{"compound": "CsLu2Cu3Se5", "space_group": "Cmcm", "method": "r²SCAN+rVV10", "formation energy [eV per atom]": -1.3}